Simulation summary

1. low-density a-InGaZnO4 model with ρ = 5.24 g·cm⁻³, O atom (neighbours Ga at 1.84 Å (which has 4 O), Zn at 1.89 Å (4 O), In at 2.20 Å (5 O)), melt-quench model no. 4, without defects, 1 eV smearing, energy calibration from the experimental ZnO peak position: r2SCAN with a full core hole (remark: not checked against measurements; a learned potential made the glass) σ_peak (O K-edge absorption, 1st of 3 peaks) 0.85 Mb, oxygen K-edge photoabsorption cross section at peak 2 of 3 1.00 Mb, σ_peak (O K-edge XAS, peak 3 of 3) 0.54 Mb
2. surface reaction MoO2(C2H4)I_ads → MoO2I_ads + C2H4_ads over Mo(110): harmonic transition-state theory on optB88-vdW//rev-vdW-DF2 (remark: the same calculation in rev-vdW-DF2 missed its lab check on barriers) log10 of the forward rate coefficient in s⁻¹ at 200 °C 6.5, log10 of the forward rate coefficient in s⁻¹ at 300 °C 7.7, log10 of the forward rate coefficient in s⁻¹ at 400 °C 8.5